Computed values

triclinic BaPd2SnSb (space group P-1) by r2SCAN → electronic DOS in a window of about ±0.4 eV centered on the Fermi energy 0.501 states/eV per atom
CdHg5S3Se3 (space group Cm) by r2SCAN → crystallographic density D_x 7.218 g/cm³, average nearest-neighbor distance ⟨d_NN⟩ 2.588 Å, cell length a 7.412 Å, b 12.84 Å, cell length c 7.427 Å, angle between the a and c axes of the conventional cell 109.4 deg
orthorhombic La5Ga2 (space group Ibam) by PBEsol → cell length a 7.929 Å, b 15.07 Å, cell length c 6.698 Å, crystallographic density D_x 6.922 g/cm³, average nearest-neighbor distance ⟨d_NN⟩ 3.163 Å, shortest interatomic contact 3.110 Å
Mo3Te4 (space group R-3), Br substituting for Te (3-fold site), 1 in 16 by r2SCAN → cell length a 10.39 Å, cell length c 11.86 Å, mean dopant–neighbour distance over the 3 closest atoms 2.633 Å, ΔV/V (per-atom volumes) -0.356 %